DFT results

Formula  Space group  System  Theory  Total spin magnetic moment of the cell [μB]  Largest atomic spin magnetic moment [μB]
strontium tin oxide  C222<sub>1</sub>  neutral vacancy on the strontium sublattice (V<sub>Sr</sub>) (5-fold site), periodic cell with 40 atoms  TASK  2  0.506